Within DD-PBE0, F occupying the oxygen site in a-InGaZnO4 (at an O site originally bonded to Ga at 1.89 Å, Ga at 1.89 Å, In at 2.20 Å) (remark: a learned potential made the glass; not checked against measurements; one site in one model) is found to have a reaction energy of filling the O vacancy (negative if favourable) (from ½F2, charge 0 when empty and +1 when filled, Fermi level at the conduction band minimum) of -4.34 eV and a reaction energy of filling the O vacancy (negative if favourable) (from ½F2, charge +2 when empty and +1 when filled, Fermi level at the conduction band minimum) of -4.34 eV.